First-principles data

[r2SCAN] tetragonal BiCrGaO₆ [No. 102]: ab-plane hole mass = 6.7 m_0
[r2SCAN] trigonal BaO₆PtSb [No. 149]: NN Pt–O separation = 1.98 Å, NN Sb–O separation = 2.00 Å, NN Ba–O separation = 2.69 Å
[r2SCAN] orthorhombic Co₅Fe₆WY [No. 44]: net magnetization = 1.80 μB/atom
[r2SCAN shifted to the HSE06 gap] rhombohedral Ac₆O₁₂Pu [No. 148]: calculated absorption onset relative to the band gap = 0.69 eV, E_onset (direct absorption, α = 10/μm) = 4.03 eV, linear absorption coefficient (direct transitions, 589 nm) = 0.00 per μm, ideal solar cell efficiency for a 0.5 μm thick absorber with direct absorption only = 2.6 %
[r2SCAN] monoclinic As₂O₇Sn [No. 14]: electron effective mass = 0.49 m_0
[r2SCAN] Mg14ZnGa [P-6m2]: R at λ = 450 nm = 90 %, R at λ = 550 nm = 90 %, R at λ = 633 nm = 89 %, R at λ = 650 nm = 89 %
[r2SCAN] monoclinic HfLi₄O₆Ti [No. 5]: r2SCAN band gap without spin-orbit coupling = 3.85 eV
[r2SCAN] orthorhombic LaS₃Y₂ [No. 71]: average volume per atom = 22.6 Å³/atom
[r2SCAN+rVV10] K2NpSe3 [C2/m]: electron DOS mass m_de = 24 m_0, electron effective density of states (Nc) at 300 K = 2.9e+21 cm⁻³, energy of the next same-spin conduction band above the lowest conduction band = 0.00 eV, valence-band hole effective mass = 6.6 m_0, hole DOS mass m_dh = 13 m_0, N_v at 300 K = 1.1e+21 cm⁻³
[r2SCAN] ZrTiNb14 [Cmmm]: (ρλ)_max (worst transport axis) = 8.65 ×10⁻¹⁶ Ω m²
[r2SCAN+rVV10] orthorhombic AgLiSe₂Tl₂ [No. 72]: average Li Bader charge = 0.87 e, average Tl Bader charge = 0.50 e, average Ag Bader charge = 0.20 e, average Se Bader charge = -1.04 e
[r2SCAN] monoclinic Cs₃K₂O₆U [No. 12]: net magnetization = 0.08 μB/atom
[r2SCAN] monoclinic Ca₃Mg₇Rh₄ [No. 12]: C44 = 36.2 GPa, C55 = 20.9 GPa, C66 = 34.5 GPa, C15 = -6.3 GPa, C25 = 4.9 GPa, C35 = -1.6 GPa
[r2SCAN+rVV10] tetragonal CaCl₆GePb [No. 102]: calculated energy gap = 3.60 eV
[r2SCAN+U] monoclinic MgMnO₇P₂ [No. 14]: net magnetization = 0.00 μB/atom
[r2SCAN] BaNiSn [C2/m]: C44 = 23.2 GPa, C55 = 15.1 GPa, C66 = 25.5 GPa, C15 = 12.1 GPa, C25 = 8.1 GPa, C35 = -2.8 GPa